First-principles data

reaction Ru(PhEt)(chd)* → Ru(PhEt)* + chd* on Ru(10-15) precovered with 11.8 H per nm², 1.69 nm² cell, PhEt: ethylbenzene, chd: 1,3-cyclohexadiene | r2SCAN+rVV10//rev-vdW-DF2 (remark: the same calculation in rev-vdW-DF2 missed its lab check on clean surfaces' barriers; the barrier may be far too high, as the top wasn't joined to the reactant; any barrier to entering the layer is left out; no saddle, as the path falls straight to the products) | barrier along the proposed path, relative to the gas-phase reactant: -3.58 eV